Calculated properties

formula; space group; method; mean bond length at the Sr site for 18-fold coordination [Å]
Ba3SrPt8Ge2Sb6; Fmm2, orthorhombic; r²SCAN; 3.575